1. amorphous InGaZnO_x (In/Ga/Zn molar ratio 1/3/6), O atom (bonded to 1 In, 1 Ga and 2 Zn; 3.12 Å from the defect) at an O vacancy holding one H (charge +1; as H on metal; the missing O was bonded to 3 In and 1 Zn; nearest metals In at 2.2 Å, In at 2.5 Å, Zn at 2.5 Å, In at 2.5 Å and In at 3.0 Å): r2SCAN (remark: such values missed their lab check; a learned potential made the glass) ¹⁷O quadrupolar coupling constant C_Q 1.85 MHz, asymmetry η$_Q$ of the quadrupole coupling tensor 0.14
2. amorphous In-Zn-O with In:Zn = 5:1, O atom (bonded to 3 In; 1.79 Å from the defect) at interstitial H (charge +1; as a hydroxyl; nearest metals In at 2.6 Å, In at 2.7 Å, In at 2.8 Å, In at 2.9 Å and In at 3.1 Å): r2SCAN (remark: such values missed their lab check; a learned potential made the glass) ¹⁷O quadrupolar coupling constant C_Q 3.64 MHz, asymmetry η$_Q$ of the quadrupole coupling tensor 0.32
3. a-Ga$_2$O$_3$, O atom (bonded to 3 Ga; 3.04 Å from the defect) at interstitial H (charge -1; as H on metal; nearest metals Ga at 1.6 Å, Ga at 1.8 Å, Ga at 2.8 Å, Ga at 2.8 Å and Ga at 3.0 Å): LAK on r2SCAN geometries (remark: such values missed their lab check; a learned potential made the glass; usually not the lowest form at this charge; includes a lasting rearrangement of the glass) ¹⁷O quadrupolar coupling constant C_Q 4.67 MHz
4. amorphous Ga-Zn oxide (Ga:Zn = 2:1), O atom (bonded to 3 Ga; 3.10 Å from the defect) at an O vacancy (charge +2; the missing O was bonded to 2 Ga and 2 Zn; nearest metals Ga at 2.1 Å, Ga at 2.3 Å, Zn at 2.4 Å, Zn at 2.7 Å and Ga at 3.6 Å): LAK on r2SCAN geometries (remark: such values missed their lab check; a learned potential made the glass; the sign means little, as η is near 1) ¹⁷O quadrupolar coupling constant C_Q 3.73 MHz
5. amorphous InGaZnO_x (In/Ga/Zn molar ratio 2/3/1), O atom (bonded to 1 In and 3 Ga; to 3 Ga without the defect; 3.44 Å from the defect) at an O vacancy (charge +2; the missing O was bonded to 2 In and 2 Zn; nearest metals In at 1.8 Å, Zn at 2.0 Å, Zn at 2.3 Å, In at 3.0 Å and Ga at 3.3 Å): LAK on r2SCAN geometries (remark: such values missed their lab check; a learned potential made the glass) ¹⁷O quadrupolar coupling constant C_Q 2.71 MHz
6. amorphous InGaZnO_x (In/Ga/Zn molar ratio 3/2/1), O atom (bonded to 2 In and 1 Ga at 1.82 to 2.22 Å), defect-free, quenched sample 6: r2SCAN with semicore states (remark: such values missed their lab check; a learned potential made the glass) ¹⁷O quadrupolar coupling constant C_Q 5.60 MHz
7. amorphous In-Zn oxide (In:Zn = 1:3), O atom (bonded to 1 In and 2 Zn at 1.88 to 2.10 Å), defect-free, quenched sample 6: LAK on r2SCAN geometries (remark: such values missed their lab check; a learned potential made the glass) ¹⁷O quadrupolar coupling constant C_Q 2.74 MHz
8. amorphous InGaZnO_x (In/Ga/Zn molar ratio 1/4/1), O atom (bonded to 3 Ga and 1 Zn; 2.42 Å from the defect) at interstitial H (charge -1; as H on metal; nearest metals Ga at 1.6 Å, Ga at 1.6 Å, Ga at 2.5 Å, Ga at 3.1 Å and Ga at 3.3 Å): LAK on r2SCAN geometries (remark: such values missed their lab check; a learned potential made the glass; usually not the lowest form at this charge; includes a lasting rearrangement of the glass; the sign means little, as η is near 1) ¹⁷O quadrupolar coupling constant C_Q 2.17 MHz